## AlH(CH3)2* → AlH(CH3)* + CH3* on I-precovered, Al-terminated Al3Ti(110) (6.4 I/nm²), periodic surface cell of 1.4 square nanometres
rev-vdW-DF2 results
remark: this method missed its lab check on clean surfaces' barriers; the surface itself rearranges; the layer rearranges into a lower form than its reference; an adsorbed state may be short-lived; the layer has a lower arrangement that the search missed; counts from the reactant's rearranged layer
activation barrier from the adsorbed reactant: 0.54 eV

## In-Zn-O in the amorphous phase (In:Zn at. ratio 1:3), O atom (bonded to 4 Zn; 3.77 Å from the defect) at an O vacancy with one H 3.2 Å away (charge -1; as H on metal; the missing O was bonded to 4 Zn; the metals nearest to the vacant site are Zn at 1.5 Å, Zn at 1.6 Å, Zn at 2.0 Å, Zn at 2.7 Å and Zn at 3.2 Å)
LAK on r2SCAN geometries results
remark: such values missed their lab check; a learned potential made the glass; it may ionize in a larger cell; metals trap two of the electrons, and in HSE06 such forms are almost never as stable as charge +1
quadrupole coupling C_Q of ¹⁷O: 2.27 MHz

## amorphous indium gallium zinc oxide with an atomic ratio of In:Ga:Zn = 5:1:3, Zn atom (neighbours O at 1.90, 1.97 and 1.99 Å; H at 1.66 Å; nearest metal Zn at 2.63 Å; 1.66 Å from the defect) at an O vacancy holding one H (charge +1; as H on metal; the missing O was bonded to 2 In and 2 Zn; nearest metals Zn at 1.8 Å, In at 2.2 Å, In at 2.2 Å, Zn at 2.9 Å and Zn at 3.5 Å)
r2SCAN ΔSCF results
remark: not checked against measurements; a learned potential made the glass; without the cell's charged background, about 0.2 eV higher per unit of positive charge
core-level Zn 2p binding-energy shift (relative to its element's mean in the defect-free film): 0.41 eV

## pristine (110) facet of W, ordered monolayer of the thiol C6HF5S (R-SH → RS* + ½ H2, R = pentafluorophenyl), grafting density 4.04 molecules/nm², 2 per simulation cell
BEEF-vdW on rev-vdW-DF2 geometries results
remark: not checked against measurements
reaction energy per molecule (from the uncoated surface and the gas, negative if favourable): -2.31 eV
work function of the uncoated surface: 5.07 eV

## NH2- and H-passivated Si(100)-2×1 (one of each per dimer, NH2 lining one side of the row and H the other), F atom (bonded to Si of the surface; one of 2 alike) of reacted XeF2 (split into Xe (with no bond to the surface) and 2 × F (on Si)), adsorbed at a surface density of 0.85 × 10¹⁴ per cm²
r2SCAN ΔSCF on r2SCAN+rVV10 geometries results
remark: not checked against measurements; other products may be lower
core-level F 1s binding-energy shift (relative to F bonded to Xe in gaseous XeF2): -1.46 eV
initial-state part of the F 1s shift (relative to F bonded to Xe in gaseous XeF2): -0.37 eV
final-state (screening) part of the F 1s shift (relative to F bonded to Xe in gaseous XeF2): -1.09 eV

## amorphous In-Ga-Zn oxide (In:Ga:Zn = 2:1:3), O atom (bonded to 2 In and 1 Zn at 1.89 to 2.10 Å), defect-free, quenched sample 7
r2SCAN results
remark: such values missed their lab check; a learned potential made the glass
quadrupole coupling C_Q of ¹⁷O: 4.52 MHz
field-gradient asymmetry η: 0.36

## hexagonal La2O3 (P-3m1), Ge on La's site, net spin 0 μB at charge -1 and 1 μB at charge -2
r2SCAN results
remark: one charge is never the lowest (negative U); one vibration describes it poorly; from an extrapolated curve; such values missed their lab check
Huang Rhys factor (charge -2, from the geometry of charge -1): 77

## zinc blende AlN co-doped with 12.5% Ga and 12.5% Y on the cation sites, relaxed lattice parameters and positions (zero stress), one Al36Ga6Y6N48 SQS, no configurational averaging
r2SCAN+rVV10 results
volume per cation site: 22.60 Å³